r2SCAN with spin-orbit coupling predicts that rhombohedral B₂AsP (R3m, no. 160) has a split-off energy Δ_0 at the VBM in r²SCAN of 0.146 eV, a valence-band-edge spin splitting calculated with r²SCAN of 0.000 meV, a r²SCAN linear spin-splitting constant α_VBM of 0.00 eV Å, a Rashba character of the spin texture around the valence band maximum in r²SCAN of 0.00 % and a conduction-band-edge spin splitting calculated with r²SCAN of 1 meV.